Formula & System & Method & Remark & Result \\
\hline
P substituting for Co at the coincidence interface of Si-terminated CoSi2(111) with Si-terminated 3C-SiC(111) & 1 solute per 1.10 nm², 9:13 surface unit cell match, twist angle 13.9°, SiC strain 1.5% and 1.5% & r2SCAN & not checked against measurements; an idealized interface, with no sites tried inside the SiC & free-surface segregation energy from a substitutional site in bulk CoSi2 (negative if bound) (solute on the CoSi2 fracture surface) -1.73 eV \\
adlayer of dmap on Si-terminated NiSi2(111) & 1.15 nm² cell, dmap: 1-dimethylamino-2-propoxide & RPBE//rev-vdW-DF2 & not checked against measurements; the surface itself rearranges; a forced packing, past saturation & mean formation energy per adsorbate (6.1 per nm², against CH4(g), H2O(g), NH3(g) and H2(g)) 8.06 eV \\
reduced-density amorphous InGaZnO4 (ρ = 4.75 g cm⁻³) & O atom (bonded to 2 In and 1 Ga; 3.24 Å from the defect) at an O vacancy holding one H (charge -1; as H on metal; the missing O was bonded to 2 In and 1 Zn; nearest metals In at 2.1 Å, In at 2.1 Å, Zn at 2.2 Å, Zn at 2.7 Å and Zn at 3.6 Å) & r2SCAN & not checked against measurements; a learned potential made the glass; metals trap two of the electrons, and in HSE06 such forms are almost never as stable as charge +1; without the cell's charged background, about 0.2 eV higher per unit of positive charge; with the core hole its sign may differ & initial-state O 1s binding-energy shift (relative to its element's mean in the defect-free film) 0.06 eV; initial-state O 1s binding-energy shift (relative to the same atom without the defect) -0.40 eV \\
gas-phase ion-pair formation e⁻ + GeMe(OH)2 → GeMe(OH)⁺ + OH⁻ + e⁻ & - & PBE0-D3(BJ)//ωB97X-D3(BJ) & not checked against measurements & thermochemical threshold energy at 0 K 9.50 eV \\
the gas-phase dissociative electron attachment e⁻ + SiMe3(OPh) → SiMe2(OPh) + CH3⁻ & - & B2GP-PLYP-D3(BJ)//ωB97X-D3(BJ) & not checked against measurements & thermochemical threshold energy at 0 K 3.95 eV \\
(0001) face of alpha-quartz SiO2 bearing 9.7 fluorine atoms per square nanometer & etch step (*O)SiF3 + HF(g) + H2O(g) → *OH + H2O(g) + SiF4(g) (HF breaking the last Si-O back bond, with H2O as the proton's relay; once the site has reacted with 1 HF), 1.44 nm² surface cell & HSE06-D3(BJ)//r2SCAN+rVV10 with a ωB97M-V cluster correction & r2SCAN+rVV10 missed its lab check on barriers; a higher saddle may lie on the way; the saddle covers only a later part of the step & activation barrier (from the adsorbed state) 0.97 eV; transition-state energy (relative to the separated reactants) 0.30 eV; overall barrier (largest rise from any state to a later one, desorption included) 1.02 eV \\
non-crystalline In–Ga–Zn oxide with [In]:[Ga]:[Zn] = 5:1:6 & Zn atom (bonded to 3 O; to 5 O without the defect; 3.47 Å from the defect) at interstitial H (charge -1; as a hydroxyl; nearest metals Zn at 2.4 Å, Zn at 2.5 Å, In at 2.6 Å, In at 2.6 Å and In at 3.1 Å) & HSE06 on r2SCAN geometries & such values missed their lab check; a learned potential made the glass; it may ionize in a larger cell; metals trap two of the electrons, and in HSE06 such forms are almost never as stable as charge +1; includes a lasting rearrangement of the glass & quadrupole coupling C_Q of ⁶⁷Zn 51.5 MHz \\
amorphous In-Ga-Zn oxide (In:Ga:Zn = 4:1:1) & In atom (bonded to 5 O at 2.04 to 2.26 Å), defect-free, quenched sample 1 & HSE06 on r2SCAN geometries & such values missed their lab check, which had only other elements; a learned potential made the glass & quadrupole coupling C_Q of ¹¹⁵In 236 MHz \\